Relaxed structures from a DFT study of Cl substituting for Ir at the metastable form of the coincidence interface of IrAl(110) with O-terminated α-quartz SiO2(0001)

They can include metastable forms and reference structures, such as a clean host or a free molecule. Learned potentials proposed many of the starting structures, and made any amorphous part.

A slab (Al63ClIr62O72Si30), relaxed in r2SCAN with the first 38 atoms held:
228
Lattice="0 8.4671 0 -14.9678 0 0 0 0 36.99" pbc="T T F"
Si -12.256 1.557 15.006
Si -9.775 5.786 15.06
Si -14.774 5.717 15.226
Si -7.332 1.705 15.258
Si -2.222 1.683 15.301
Si -4.748 5.97 15.283
O -13.635 0.93 15.491
O -1.036 4.882 15.821
O -11.019 5.281 15.92
O -5.954 1.797 16.132
O -8.52 5.962 16.1
O -3.39 6.124 16.163
O -8.517 1.455 16.341
O -11.308 1.643 16.339
O -3.344 1.231 16.429
O -0.981 1.627 16.401
O -5.862 5.511 16.428
O -13.757 5.891 16.5
Al -14.227 0.885 17.113
Al -2.142 5.131 17.144
Al -4.931 0.855 17.307
Al -7.631 5.021 17.32
Al -10.831 0.613 17.726
Al -10.921 5.033 17.654
Al -1.972 0.691 17.846
Al -7.91 0.736 17.88
Al -13.835 4.81 17.919
Ir -12.252 2.88 18.032
Al -4.904 4.964 17.968
Ir -9.26 7.102 18.038
Ir -6.34 2.924 18.108
Ir -0.523 2.973 18.095
Ir -9.247 3.054 18.079
Ir -3.344 3.057 18.126
Ir -12.515 7.248 18.087
Ir -3.443 7.165 18.106
Ir -0.326 7.245 18.101
Ir -6.288 7.28 18.102
O -8.825 2.951 6.511
O -11.392 7.231 6.538
O -6.109 7.229 6.506
O -13.981 2.892 6.642
O -3.601 3.051 6.626
O -1.387 7.299 6.618
O -4.642 2.226 7.545
O -7.116 6.481 7.525
O -12.213 6.389 7.645
O -2.3 6.428 7.623
O -9.701 2.215 7.651
O -14.85 2.11 7.753
Si -8.729 3.462 8.042
Si -11.304 7.661 8.094
Si -6.169 7.694 8.052
Si -13.901 3.359 8.189
Si -3.753 3.424 8.192
Si -1.388 7.647 8.197
O -6.807 0.614 8.501
O -9.348 4.846 8.517
O -12.013 0.505 8.653
O -14.56 4.718 8.694
O -4.459 4.764 8.687
O -2.092 0.483 8.783
O -7.457 3.127 8.978
O -9.993 7.358 8.989
O -12.624 3.03 9.116
O -5.003 7.323 9.104
O -0.149 7.266 9.155
O -2.621 3.028 9.273
Si -6.962 1.737 9.641
Si -9.466 5.979 9.655
Si -12.071 1.657 9.776
Si -14.563 5.89 9.8
Si -4.51 5.94 9.783
Si -2.113 1.628 9.911
O -10.603 1.93 10.391
O -5.556 2.005 10.402
O -13.077 6.162 10.366
O -8.033 6.237 10.366
O -3.053 6.182 10.441
O -0.65 1.857 10.549
O -8.053 1.226 10.714
O -10.538 5.475 10.756
O -13.092 1.183 10.944
O -0.586 5.445 11.012
O -5.548 5.531 10.955
O -3.147 1.179 11.082
Si -9.485 1.391 11.43
Si -11.977 5.677 11.453
Si -7.044 5.705 11.533
Si -4.631 1.498 11.632
Si -2.054 5.718 11.627
Si -14.515 1.445 11.661
O -9.902 8.417 12.016
O -12.432 4.271 12.089
O -7.54 4.275 12.092
O -5.274 0.186 12.311
O -2.617 4.384 12.345
O -0.012 0.109 12.439
O -9.353 2.454 12.638
O -11.88 6.802 12.605
O -14.398 2.655 12.724
O -1.997 6.886 12.737
O -4.546 2.646 12.769
O -7.026 6.761 12.763
Si -10.858 7.892 13.215
Si -13.34 3.732 13.31
Si -8.476 3.651 13.254
Si -6.182 7.95 13.446
Si -3.587 3.738 13.457
Si -1.027 7.921 13.506
O -11.646 0.685 13.802
O -9.444 4.783 13.838
O -14.135 4.962 13.961
O -7.19 0.518 14.16
O -1.986 0.583 14.168
O -4.54 4.838 14.159
O -12.413 3.055 14.429
O -9.993 7.245 14.399
O -7.552 3.095 14.464
O -2.669 3.043 14.601
O -5.19 7.351 14.59
O -0.247 7.177 14.694
Ir -9.374 0.669 20.048
Al -13.833 2.769 19.975
Al -10.836 2.795 20.022
Ir -12.357 4.907 20.048
Al -10.862 7.02 19.958
Al -1.869 7.024 20.027
Ir -12.335 0.678 20.076
Ir -6.38 0.694 20.107
Ir -3.385 0.685 20.081
Ir -0.397 0.719 20.09
Al -7.86 2.807 20.063
Al -4.87 2.784 20.081
Al -1.897 2.818 20.113
Ir -9.377 4.92 20.078
Ir -6.383 4.92 20.093
Ir -3.371 4.941 20.132
Ir -0.374 4.913 20.077
Al -13.868 7.046 20.098
Al -7.862 7.014 20.055
Al -4.878 7.048 20.109
Al -13.838 0.694 22.13
Al -10.874 0.681 22.132
Al -7.877 0.682 22.141
Al -1.889 0.693 22.134
Al -13.856 4.916 22.122
Al -10.851 4.917 22.125
Al -7.891 4.92 22.148
Al -4.878 0.689 22.16
Ir -12.355 2.805 22.169
Ir -9.368 2.779 22.184
Ir -6.378 2.802 22.205
Ir -3.388 2.804 22.207
Ir -0.373 2.796 22.194
Al -4.885 4.924 22.15
Al -1.867 4.926 22.158
Ir -12.347 7.017 22.172
Ir -9.379 7.037 22.181
Ir -6.384 7.028 22.198
Ir -3.372 7.036 22.208
Ir -0.39 7.047 22.184
Ir -12.354 0.68 24.264
Ir -9.371 0.671 24.29
Ir -6.383 0.677 24.269
Ir -3.38 0.681 24.277
Ir -0.378 0.678 24.267
Al -13.858 2.799 24.294
Al -10.86 2.793 24.291
Al -7.87 2.794 24.298
Al -4.876 2.798 24.323
Al -1.875 2.799 24.289
Ir -12.345 4.906 24.258
Ir -9.369 4.905 24.28
Ir -6.384 4.915 24.287
Ir -3.383 4.913 24.274
Ir -0.378 4.92 24.265
Al -13.845 7.033 24.266
Al -10.868 7.031 24.303
Al -7.893 7.032 24.291
Al -4.879 7.034 24.289
Al -1.871 7.036 24.312
Al -13.862 0.699 26.394
Al -10.861 0.675 26.438
Al -7.857 0.682 26.436
Al -4.917 0.693 26.399
Al -1.851 0.678 26.375
Ir -12.347 2.787 26.352
Ir -9.347 2.78 26.39
Ir -6.383 2.779 26.387
Ir -3.357 2.795 26.395
Ir -0.405 2.819 26.386
Al -13.821 4.907 26.362
Al -10.848 4.92 26.431
Al -7.875 4.908 26.421
Al -4.886 4.916 26.39
Al -1.902 4.935 26.38
Ir -12.375 7.046 26.362
Ir -9.369 7.029 26.395
Ir -0.338 7.027 26.379
Ir -6.394 7.061 26.358
Ir -3.401 7.051 26.354
Ir -3.402 0.622 28.395
Ir -0.42 0.683 28.445
Ir -12.414 4.835 28.427
Ir -6.357 4.948 28.378
Ir -0.364 4.94 28.388
Ir -3.364 5.045 28.434
Ir -9.358 0.706 28.505
Ir -12.358 0.8 28.488
Al -10.864 2.891 28.504
Ir -9.306 5.026 28.468
Al -1.813 7.054 28.545
Ir -6.313 0.728 28.56
Al -13.94 2.783 28.609
Al -4.777 2.899 28.56
Al -10.999 6.976 28.568
Al -4.916 7.004 28.569
Al -7.834 7.106 28.636
Al -7.83 2.782 28.754
Ir -1.929 2.816 28.849
Ir -13.816 7.12 28.82
Al -10.864 0.744 30.362
Al -2.013 1.011 30.434
Al -1.866 4.638 30.372
Al -13.845 5.365 30.406
Al -4.783 0.679 30.499
Cl -8.661 3.954 30.646

A slab (Al63Ir63O72Si30), relaxed in r2SCAN with the first 38 atoms held:
228
Lattice="0 8.4671 0 -14.9678 0 0 0 0 36.99" pbc="T T F"
Si -12.256 1.557 15.006
Si -9.775 5.786 15.06
Si -14.774 5.717 15.226
Si -7.332 1.705 15.258
Si -2.222 1.683 15.301
Si -4.748 5.97 15.283
O -13.635 0.93 15.491
O -1.036 4.882 15.821
O -11.019 5.281 15.92
O -5.954 1.797 16.132
O -8.52 5.962 16.1
O -3.39 6.124 16.163
O -8.517 1.455 16.341
O -11.308 1.643 16.339
O -3.344 1.231 16.429
O -0.981 1.627 16.401
O -5.862 5.511 16.428
O -13.757 5.891 16.5
Al -14.227 0.885 17.113
Al -2.142 5.131 17.144
Al -4.931 0.855 17.307
Al -7.631 5.021 17.32
Al -10.831 0.613 17.726
Al -10.921 5.033 17.654
Al -1.972 0.691 17.846
Al -7.91 0.736 17.88
Al -13.835 4.81 17.919
Ir -12.252 2.88 18.032
Al -4.904 4.964 17.968
Ir -9.26 7.102 18.038
Ir -6.34 2.924 18.108
Ir -0.523 2.973 18.095
Ir -9.247 3.054 18.079
Ir -3.344 3.057 18.126
Ir -12.515 7.248 18.087
Ir -3.443 7.165 18.106
Ir -0.326 7.245 18.101
Ir -6.288 7.28 18.102
O -8.825 2.95 6.51
O -11.393 7.228 6.537
O -6.109 7.23 6.504
O -13.981 2.893 6.641
O -3.603 3.05 6.625
O -1.386 7.302 6.616
O -4.644 2.227 7.546
O -7.115 6.482 7.523
O -12.215 6.388 7.645
O -2.3 6.43 7.621
O -9.701 2.216 7.65
O -14.851 2.11 7.751
Si -8.729 3.463 8.04
Si -11.306 7.661 8.093
Si -6.169 7.696 8.05
Si -13.902 3.359 8.188
Si -3.754 3.426 8.19
Si -1.388 7.649 8.196
O -6.808 0.615 8.499
O -9.348 4.848 8.513
O -12.014 0.506 8.649
O -14.562 4.718 8.694
O -4.457 4.767 8.684
O -2.092 0.485 8.782
O -7.457 3.129 8.976
O -9.995 7.359 8.989
O -12.626 3.031 9.116
O -5.002 7.325 9.102
O -0.15 7.267 9.155
O -2.622 3.029 9.271
Si -6.963 1.738 9.639
Si -9.468 5.979 9.653
Si -12.073 1.657 9.774
Si -14.565 5.89 9.8
Si -4.51 5.943 9.781
Si -2.114 1.63 9.91
O -10.606 1.929 10.391
O -5.558 2.005 10.403
O -13.079 6.161 10.366
O -8.036 6.237 10.366
O -3.054 6.184 10.441
O -0.652 1.861 10.549
O -8.055 1.228 10.711
O -10.54 5.472 10.752
O -13.095 1.18 10.941
O -0.588 5.446 11.012
O -5.55 5.531 10.951
O -3.148 1.181 11.08
Si -9.486 1.392 11.429
Si -11.978 5.677 11.451
Si -7.045 5.705 11.531
Si -4.632 1.499 11.631
Si -2.056 5.718 11.627
Si -14.517 1.445 11.66
O -9.901 8.418 12.017
O -12.433 4.271 12.089
O -7.539 4.276 12.092
O -5.274 0.186 12.31
O -2.62 4.383 12.342
O -0.017 0.108 12.435
O -9.354 2.456 12.636
O -11.878 6.802 12.603
O -14.396 2.652 12.724
O -1.999 6.883 12.741
O -4.548 2.645 12.77
O -7.026 6.762 12.761
Si -10.858 7.892 13.214
Si -13.34 3.731 13.31
Si -8.476 3.652 13.254
Si -6.182 7.95 13.445
Si -3.588 3.737 13.457
Si -1.028 7.92 13.506
O -11.647 0.684 13.802
O -9.444 4.783 13.838
O -14.137 4.96 13.962
O -7.189 0.518 14.16
O -1.986 0.582 14.169
O -4.54 4.838 14.159
O -12.412 3.055 14.429
O -9.993 7.245 14.399
O -7.553 3.094 14.463
O -2.668 3.043 14.6
O -5.19 7.35 14.589
O -0.245 7.177 14.692
Ir -9.373 0.672 20.048
Al -13.832 2.771 19.975
Al -10.835 2.797 20.022
Ir -12.356 4.909 20.048
Al -10.862 7.023 19.959
Al -1.869 7.025 20.028
Ir -12.335 0.68 20.076
Ir -6.381 0.695 20.106
Ir -3.386 0.686 20.08
Ir -0.395 0.719 20.09
Al -7.861 2.809 20.063
Al -4.871 2.786 20.081
Al -1.897 2.819 20.113
Ir -9.377 4.923 20.078
Ir -6.384 4.921 20.093
Ir -3.371 4.942 20.131
Ir -0.373 4.914 20.077
Al -13.867 7.047 20.099
Al -7.862 7.016 20.056
Al -4.879 7.048 20.109
Al -13.836 0.696 22.132
Al -10.873 0.685 22.133
Al -7.878 0.684 22.142
Al -1.888 0.692 22.133
Al -13.854 4.918 22.122
Al -10.848 4.922 22.129
Al -4.88 0.688 22.16
Ir -12.355 2.809 22.168
Ir -9.368 2.787 22.183
Ir -6.38 2.803 22.203
Ir -3.388 2.803 22.204
Ir -0.373 2.798 22.193
Al -7.892 4.923 22.153
Al -4.888 4.924 22.153
Al -1.869 4.927 22.158
Ir -12.346 7.021 22.174
Ir -9.379 7.042 22.18
Ir -6.385 7.028 22.199
Ir -3.373 7.036 22.208
Ir -0.388 7.047 22.185
Ir -12.35 0.687 24.266
Ir -9.371 0.676 24.282
Ir -6.384 0.676 24.268
Ir -3.379 0.677 24.273
Ir -0.377 0.677 24.265
Al -13.858 2.801 24.293
Al -10.86 2.798 24.288
Al -7.876 2.796 24.298
Al -4.871 2.797 24.311
Al -1.875 2.798 24.288
Ir -12.345 4.911 24.258
Ir -9.37 4.917 24.288
Ir -6.387 4.909 24.291
Ir -3.386 4.91 24.275
Ir -0.379 4.921 24.261
Al -13.838 7.036 24.272
Al -10.865 7.038 24.312
Al -7.892 7.032 24.297
Al -4.883 7.029 24.291
Al -1.871 7.034 24.31
Al -13.829 4.911 26.348
Al -13.853 0.702 26.388
Al -7.863 0.678 26.446
Al -4.908 0.68 26.388
Al -1.852 0.675 26.369
Ir -12.346 2.796 26.351
Ir -9.354 2.781 26.375
Ir -6.374 2.772 26.372
Ir -3.361 2.787 26.391
Ir -0.408 2.817 26.386
Al -10.839 4.932 26.438
Al -4.9 4.913 26.404
Al -1.903 4.93 26.371
Ir -6.389 7.048 26.36
Ir -3.397 7.043 26.354
Ir -0.339 7.026 26.378
Ir -12.37 7.052 26.368
Ir -9.362 7.051 26.401
Al -10.848 0.681 26.461
Al -7.892 4.917 26.459
Ir -3.391 0.604 28.395
Ir -0.419 0.692 28.431
Ir -12.444 4.895 28.401
Ir -6.38 4.917 28.418
Ir -0.375 4.926 28.381
Ir -3.357 5.028 28.425
Ir -9.322 0.649 28.521
Ir -6.283 0.653 28.528
Ir -12.356 0.756 28.48
Al -10.984 2.917 28.548
Ir -9.377 4.955 28.495
Al -1.806 7.045 28.544
Al -13.912 2.778 28.598
Al -7.703 2.756 28.63
Al -4.776 2.879 28.566
Al -10.947 7.005 28.605
Al -4.917 6.961 28.57
Al -7.871 7.022 28.662
Ir -1.937 2.805 28.848
Ir -13.854 7.123 28.828
Ir -9.394 2.882 30.289
Al -10.905 1.026 30.413
Al -1.993 0.996 30.427
Al -1.864 4.631 30.373
Al -13.872 5.358 30.406
Al -4.782 0.637 30.479

A slab (Al63ClIr62O72Si30), relaxed in r2SCAN with the first 38 atoms held:
228
Lattice="0 8.4671 0 -14.9678 0 0 0 0 36.99" pbc="T T F"
Si -12.256 1.557 15.006
Si -9.775 5.786 15.06
Si -14.774 5.717 15.226
Si -7.332 1.705 15.258
Si -2.222 1.683 15.301
Si -4.748 5.97 15.283
O -13.635 0.93 15.491
O -1.036 4.882 15.821
O -11.019 5.281 15.92
O -5.954 1.797 16.132
O -8.52 5.962 16.1
O -3.39 6.124 16.163
O -8.517 1.455 16.341
O -11.308 1.643 16.339
O -3.344 1.231 16.429
O -0.981 1.627 16.401
O -5.862 5.511 16.428
O -13.757 5.891 16.5
Al -14.227 0.885 17.113
Al -2.142 5.131 17.144
Al -4.931 0.855 17.307
Al -7.631 5.021 17.32
Al -10.831 0.613 17.726
Al -10.921 5.033 17.654
Al -1.972 0.691 17.846
Al -7.91 0.736 17.88
Al -13.835 4.81 17.919
Ir -12.252 2.88 18.032
Al -4.904 4.964 17.968
Ir -9.26 7.102 18.038
Ir -6.34 2.924 18.108
Ir -0.523 2.973 18.095
Ir -9.247 3.054 18.079
Ir -3.344 3.057 18.126
Ir -12.515 7.248 18.087
Ir -3.443 7.165 18.106
Ir -0.326 7.245 18.101
Ir -6.288 7.28 18.102
O -8.825 2.951 6.511
O -11.392 7.23 6.539
O -6.109 7.23 6.506
O -13.981 2.892 6.643
O -3.602 3.05 6.627
O -1.386 7.3 6.618
O -4.643 2.227 7.547
O -7.115 6.482 7.525
O -12.213 6.389 7.646
O -2.3 6.429 7.623
O -9.701 2.216 7.651
O -14.85 2.11 7.754
Si -8.729 3.462 8.042
Si -11.305 7.662 8.095
Si -6.169 7.695 8.053
Si -13.901 3.359 8.19
Si -3.754 3.425 8.192
Si -1.388 7.648 8.198
O -6.808 0.614 8.502
O -9.348 4.847 8.516
O -12.014 0.505 8.653
O -14.56 4.719 8.694
O -4.459 4.766 8.687
O -2.092 0.485 8.783
O -7.457 3.128 8.979
O -9.993 7.359 8.99
O -12.624 3.031 9.117
O -5.004 7.324 9.105
O -0.15 7.266 9.157
O -2.622 3.029 9.274
Si -6.963 1.737 9.642
Si -9.467 5.979 9.655
Si -12.072 1.658 9.777
Si -14.563 5.89 9.801
Si -4.51 5.941 9.783
Si -2.114 1.629 9.912
O -10.604 1.93 10.392
O -5.557 2.005 10.403
O -13.078 6.162 10.367
O -8.034 6.237 10.367
O -3.053 6.183 10.441
O -0.651 1.859 10.55
O -8.053 1.227 10.715
O -10.539 5.474 10.755
O -13.093 1.183 10.944
O -0.587 5.444 11.012
O -5.549 5.53 10.955
O -3.147 1.179 11.082
Si -9.485 1.391 11.431
Si -11.977 5.677 11.453
Si -7.044 5.704 11.534
Si -4.631 1.498 11.632
Si -2.055 5.717 11.627
Si -14.516 1.445 11.661
O -9.903 8.416 12.016
O -12.433 4.27 12.089
O -7.541 4.274 12.091
O -5.275 0.184 12.31
O -2.619 4.382 12.343
O -0.014 0.108 12.438
O -9.353 2.454 12.639
O -11.88 6.801 12.606
O -14.398 2.653 12.725
O -1.998 6.884 12.739
O -4.547 2.644 12.771
O -7.026 6.76 12.764
Si -10.858 7.892 13.215
Si -13.34 3.731 13.311
Si -8.477 3.651 13.255
Si -6.182 7.95 13.446
Si -3.587 3.737 13.457
Si -1.028 7.921 13.506
O -11.646 0.685 13.802
O -9.444 4.783 13.837
O -14.136 4.962 13.961
O -7.189 0.519 14.159
O -1.986 0.582 14.168
O -4.54 4.839 14.159
O -12.412 3.055 14.429
O -9.993 7.246 14.4
O -7.553 3.095 14.465
O -2.668 3.043 14.601
O -5.19 7.351 14.59
O -0.246 7.177 14.694
Ir -9.372 0.669 20.047
Al -13.835 2.767 19.975
Al -10.835 2.795 20.02
Ir -12.357 4.905 20.046
Al -10.861 7.019 19.958
Al -1.872 7.023 20.027
Ir -12.335 0.677 20.073
Ir -6.378 0.692 20.112
Ir -3.387 0.685 20.085
Ir -0.399 0.717 20.085
Al -7.858 2.806 20.064
Al -4.87 2.784 20.084
Al -1.899 2.817 20.115
Ir -9.374 4.922 20.076
Ir -6.381 4.92 20.095
Ir -3.372 4.939 20.134
Ir -0.376 4.912 20.071
Al -13.869 7.045 20.096
Al -7.86 7.014 20.055
Al -4.877 7.047 20.11
Al -13.841 0.694 22.125
Al -10.874 0.681 22.129
Al -7.876 0.684 22.144
Al -1.889 0.691 22.136
Al -13.861 4.911 22.116
Al -10.85 4.918 22.122
Al -7.891 4.92 22.147
Al -4.876 0.688 22.17
Ir -12.353 2.803 22.164
Ir -9.37 2.782 22.178
Ir -6.374 2.801 22.21
Ir -3.389 2.801 22.217
Ir -0.376 2.794 22.187
Al -4.88 4.922 22.157
Al -1.866 4.922 22.161
Ir -12.35 7.014 22.167
Ir -9.377 7.04 22.178
Ir -6.382 7.028 22.202
Ir -3.371 7.034 22.214
Ir -0.391 7.043 22.177
Ir -12.356 0.677 24.254
Ir -9.374 0.675 24.278
Ir -6.379 0.675 24.28
Ir -3.375 0.675 24.294
Ir -0.378 0.677 24.253
Al -13.852 2.794 24.283
Al -10.862 2.79 24.299
Al -7.878 2.794 24.286
Al -4.869 2.795 24.345
Al -1.876 2.795 24.296
Ir -12.354 4.905 24.256
Ir -9.376 4.911 24.27
Ir -6.38 4.914 24.28
Ir -3.373 4.911 24.29
Ir -0.375 4.911 24.258
Al -13.851 7.031 24.264
Al -10.868 7.034 24.295
Al -7.886 7.035 24.296
Al -4.879 7.033 24.298
Al -1.866 7.032 24.312
Ir -0.355 7.024 26.335
Ir -12.364 7.06 26.338
Al -13.867 0.665 26.393
Al -10.865 0.684 26.449
Al -7.867 0.678 26.427
Al -4.908 0.697 26.416
Al -1.831 0.673 26.396
Ir -12.369 2.763 26.368
Ir -9.345 2.788 26.379
Ir -6.405 2.798 26.387
Ir -3.334 2.79 26.428
Ir -0.377 2.798 26.365
Al -13.82 4.923 26.374
Al -10.902 4.912 26.397
Al -7.886 4.929 26.395
Al -4.877 4.907 26.383
Al -1.857 4.921 26.41
Ir -9.382 7.046 26.375
Ir -6.374 7.046 26.374
Ir -3.391 7.043 26.374
Ir -3.372 0.653 28.43
Ir -12.411 4.947 28.409
Ir -9.373 4.98 28.405
Ir -6.402 4.978 28.41
Ir -3.371 4.964 28.424
Ir -0.307 5.039 28.418
Ir -0.366 0.546 28.468
Ir -9.37 0.62 28.514
Ir -6.331 0.638 28.541
Ir -12.409 0.691 28.501
Al -10.828 2.876 28.528
Al -10.927 6.976 28.548
Al -1.858 7.023 28.522
Al -13.977 2.788 28.61
Al -4.926 2.869 28.554
Al -4.884 6.979 28.572
Al -7.873 7.06 28.625
Ir -7.888 2.775 28.824
Ir -1.765 2.815 28.845
Al -13.824 7.045 29.365
Al -1.836 4.683 30.314
Al -10.907 0.671 30.353
Al -1.889 1 30.406
Al -7.893 4.575 30.356
Al -4.808 0.658 30.469
Cl -13.803 6.885 31.561

A slab (Al63Ir63O72Si30), relaxed in r2SCAN with the first 38 atoms held:
228
Lattice="0 8.4671 0 -14.9678 0 0 0 0 36.99" pbc="T T F"
Si -12.256 1.557 15.006
Si -9.775 5.786 15.06
Si -14.774 5.717 15.226
Si -7.332 1.705 15.258
Si -2.222 1.683 15.301
Si -4.748 5.97 15.283
O -13.635 0.93 15.491
O -1.036 4.882 15.821
O -11.019 5.281 15.92
O -5.954 1.797 16.132
O -8.52 5.962 16.1
O -3.39 6.124 16.163
O -8.517 1.455 16.341
O -11.308 1.643 16.339
O -3.344 1.231 16.429
O -0.981 1.627 16.401
O -5.862 5.511 16.428
O -13.757 5.891 16.5
Al -14.227 0.885 17.113
Al -2.142 5.131 17.144
Al -4.931 0.855 17.307
Al -7.631 5.021 17.32
Al -10.831 0.613 17.726
Al -10.921 5.033 17.654
Al -1.972 0.691 17.846
Al -7.91 0.736 17.88
Al -13.835 4.81 17.919
Ir -12.252 2.88 18.032
Al -4.904 4.964 17.968
Ir -9.26 7.102 18.038
Ir -6.34 2.924 18.108
Ir -0.523 2.973 18.095
Ir -9.247 3.054 18.079
Ir -3.344 3.057 18.126
Ir -12.515 7.248 18.087
Ir -3.443 7.165 18.106
Ir -0.326 7.245 18.101
Ir -6.288 7.28 18.102
O -8.826 2.95 6.51
O -11.393 7.229 6.537
O -6.11 7.23 6.504
O -13.982 2.894 6.641
O -3.603 3.051 6.625
O -1.386 7.302 6.617
O -4.644 2.228 7.546
O -7.115 6.482 7.524
O -12.215 6.389 7.645
O -2.301 6.431 7.621
O -9.701 2.216 7.65
O -14.852 2.111 7.751
Si -8.73 3.463 8.04
Si -11.306 7.661 8.093
Si -6.169 7.696 8.051
Si -13.903 3.359 8.189
Si -3.754 3.426 8.19
Si -1.388 7.649 8.196
O -6.808 0.615 8.5
O -9.348 4.848 8.513
O -12.014 0.506 8.65
O -14.562 4.718 8.694
O -4.458 4.768 8.684
O -2.092 0.485 8.782
O -7.457 3.129 8.977
O -9.996 7.359 8.989
O -12.626 3.03 9.117
O -5.003 7.325 9.103
O -0.15 7.267 9.155
O -2.622 3.029 9.271
Si -6.963 1.738 9.64
Si -9.468 5.979 9.654
Si -12.074 1.657 9.775
Si -14.565 5.891 9.8
Si -4.51 5.943 9.781
Si -2.114 1.631 9.91
O -10.606 1.929 10.391
O -5.558 2.005 10.403
O -13.079 6.162 10.366
O -8.036 6.237 10.366
O -3.054 6.185 10.441
O -0.652 1.862 10.549
O -8.055 1.227 10.711
O -10.54 5.472 10.752
O -13.095 1.18 10.942
O -0.588 5.447 11.012
O -5.55 5.531 10.952
O -3.148 1.181 11.081
Si -9.486 1.392 11.43
Si -11.978 5.677 11.451
Si -7.045 5.705 11.532
Si -4.632 1.499 11.631
Si -2.056 5.718 11.627
Si -14.517 1.444 11.66
O -9.902 8.417 12.017
O -12.434 4.271 12.089
O -7.54 4.275 12.091
O -5.274 0.185 12.309
O -2.621 4.382 12.341
O -0.018 0.108 12.434
O -9.354 2.455 12.636
O -11.879 6.801 12.604
O -14.396 2.651 12.725
O -2 6.882 12.742
O -4.548 2.644 12.77
O -7.026 6.761 12.762
Si -10.858 7.892 13.214
Si -13.34 3.73 13.31
Si -8.477 3.651 13.254
Si -6.182 7.95 13.445
Si -3.588 3.737 13.457
Si -1.029 7.92 13.506
O -11.647 0.684 13.802
O -9.444 4.783 13.838
O -14.137 4.96 13.962
O -7.189 0.519 14.159
O -1.986 0.581 14.169
O -4.54 4.838 14.159
O -12.412 3.055 14.429
O -9.993 7.245 14.399
O -7.553 3.094 14.464
O -2.668 3.043 14.599
O -5.19 7.35 14.589
O -0.245 7.177 14.692
Ir -9.374 0.67 20.046
Al -13.836 2.768 19.978
Al -10.837 2.795 20.022
Ir -12.359 4.906 20.049
Al -10.863 7.02 19.958
Al -1.87 7.024 20.028
Ir -12.338 0.677 20.076
Ir -6.378 0.694 20.109
Ir -3.386 0.687 20.082
Ir -0.398 0.717 20.089
Al -7.859 2.807 20.064
Al -4.868 2.785 20.084
Al -1.898 2.818 20.117
Ir -9.377 4.922 20.075
Ir -6.381 4.92 20.093
Ir -3.37 4.94 20.132
Ir -0.375 4.912 20.074
Al -13.87 7.045 20.097
Al -7.86 7.014 20.053
Al -4.876 7.047 20.109
Al -13.843 0.695 22.132
Al -10.876 0.682 22.128
Al -7.875 0.685 22.14
Al -1.889 0.693 22.137
Al -13.864 4.911 22.123
Al -10.853 4.917 22.123
Al -7.891 4.92 22.143
Al -4.875 0.689 22.164
Ir -12.357 2.805 22.173
Ir -9.371 2.783 22.177
Ir -6.372 2.802 22.208
Ir -3.387 2.802 22.217
Ir -0.375 2.795 22.195
Al -4.878 4.923 22.154
Al -1.866 4.922 22.162
Ir -12.353 7.014 22.171
Ir -9.378 7.04 22.173
Ir -6.382 7.028 22.197
Ir -3.371 7.034 22.207
Ir -0.39 7.042 22.182
Ir -12.356 0.674 24.262
Ir -9.374 0.676 24.27
Ir -6.376 0.674 24.274
Ir -3.377 0.673 24.283
Ir -0.383 0.675 24.262
Al -13.864 2.794 24.306
Al -10.864 2.791 24.299
Al -7.872 2.795 24.284
Al -4.866 2.795 24.346
Al -1.875 2.796 24.307
Ir -12.358 4.91 24.266
Ir -9.374 4.911 24.264
Ir -6.378 4.914 24.277
Ir -3.371 4.917 24.286
Ir -0.38 4.913 24.27
Al -13.856 7.032 24.275
Al -10.864 7.034 24.286
Al -7.884 7.034 24.289
Al -4.88 7.033 24.29
Al -1.869 7.034 24.309
Al -13.862 0.684 26.388
Al -10.856 0.688 26.443
Al -7.869 0.677 26.4
Al -4.903 0.699 26.416
Al -1.856 0.681 26.398
Ir -12.358 2.766 26.375
Ir -9.339 2.792 26.372
Ir -6.405 2.796 26.391
Ir -3.351 2.782 26.407
Ir -0.39 2.8 26.391
Al -13.829 4.91 26.385
Al -10.887 4.91 26.387
Al -7.881 4.929 26.391
Al -4.872 4.906 26.375
Al -1.871 4.916 26.42
Ir -9.384 7.045 26.365
Ir -6.373 7.045 26.368
Ir -0.355 7.029 26.365
Ir -12.366 7.063 26.36
Ir -3.393 7.053 26.365
Ir -0.367 0.667 28.408
Ir -12.366 4.91 28.398
Ir -3.389 4.948 28.414
Ir -0.325 4.948 28.4
Ir -9.366 4.988 28.406
Ir -6.393 4.972 28.401
Ir -9.35 0.615 28.498
Ir -6.37 0.634 28.516
Ir -12.371 0.725 28.503
Ir -3.397 0.686 28.455
Al -10.776 2.868 28.541
Al -1.963 7.039 28.537
Al -4.898 2.868 28.571
Al -10.897 6.98 28.556
Al -7.864 7.049 28.621
Al -4.875 6.977 28.556
Al -13.99 2.805 28.659
Al -13.806 7.037 28.735
Ir -7.884 2.783 28.822
Ir -1.85 2.836 29.098
Al -4.872 0.632 30.423
Al -10.853 0.688 30.362
Al -7.878 4.589 30.353
Al -1.832 4.952 30.39
Al -1.796 0.765 30.473
Ir -0.601 7.085 30.478
